Calculated properties

DFT-r2SCAN run on a-InGaZnO4 (cooling rate 3 K/ps), Ga atom (bonded to 4 O; 3.95 Å from the defect) at an O vacancy (charge +2; the missing O was bonded to 2 In, 1 Ga and 1 Zn; nearest metals In at 2.3 Å, Zn at 2.4 Å, In at 2.4 Å, Ga at 2.7 Å and Zn at 3.2 Å) (remark: such values missed their lab check; a learned potential made the glass) finished: ⁷¹Ga QCC (C_Q) = -22.0 MHz, asymmetry parameter of the nuclear quadrupole interaction = 0.70
HSE06 on r2SCAN geometries run on amorphous In-Ga mixed oxide with a molar In-to-Ga ratio of 1:5, Ga atom (bonded to 4 O; 2.72 Å from the defect) at interstitial H (charge -1; as a hydroxyl; nearest metals Ga at 2.5 Å, Ga at 2.5 Å, Ga at 2.7 Å, Ga at 3.0 Å and Ga at 3.1 Å) (remark: such values missed their lab check; a learned potential made the glass; metals trap two of the electrons, and in HSE06 such forms are almost never as stable as charge +1; includes a lasting rearrangement of the glass) finished: ⁷¹Ga QCC (C_Q) = 21.4 MHz
DFT-r2SCAN run on amorphous mixed oxide of indium, gallium and zinc in the atomic proportions 1:1:2, Ga atom (bonded to 4 O; 3.94 Å from the defect) at interstitial H (charge -1; as H on metal; nearest metals Ga at 1.6 Å, Ga at 2.4 Å, In at 2.4 Å, Zn at 2.5 Å and Zn at 3.2 Å) (remark: such values missed their lab check; a learned potential made the glass; usually not the lowest form at this charge) finished: ⁷¹Ga QCC (C_Q) = -13.2 MHz, asymmetry parameter of the nuclear quadrupole interaction = 0.46
LAK on r2SCAN geometries run on amorphous Ga2O3, Ga atom (bonded to 4 O; 3.97 Å from the defect) at an O vacancy holding two H (charge 0; as two H on metals; the missing O was bonded to 4 Ga; nearest metals Ga at 1.8 Å, Ga at 2.1 Å, Ga at 2.2 Å, Ga at 2.3 Å and Ga at 3.2 Å) (remark: such values missed their lab check; a learned potential made the glass) finished: ⁷¹Ga QCC (C_Q) = 10.9 MHz
LAK on r2SCAN geometries run on amorphous mixed oxide of indium, gallium and zinc in the atomic proportions 1:3:2, Ga atom (bonded to 4 O; 3.58 Å from the defect) at an O vacancy holding two H (charge 0; as two H on metals; the missing O was bonded to 2 Ga and 1 Zn; nearest metals Ga at 1.7 Å, Zn at 2.0 Å, Ga at 2.0 Å, Ga at 3.1 Å and In at 3.4 Å) (remark: such values missed their lab check; a learned potential made the glass) finished: ⁷¹Ga QCC (C_Q) = 15.5 MHz
LAK on r2SCAN geometries run on amorphous In-Ga mixed oxide with a molar In-to-Ga ratio of 3:1, Ga atom (bonded to 4 O; 4.00 Å from the defect) at an O vacancy (charge +2; the missing O was bonded to 4 In; nearest metals In at 2.4 Å, In at 2.5 Å, In at 2.6 Å, In at 3.1 Å and In at 3.2 Å) (remark: such values missed their lab check; a learned potential made the glass; includes a lasting rearrangement of the glass) finished: ⁷¹Ga QCC (C_Q) = -13.1 MHz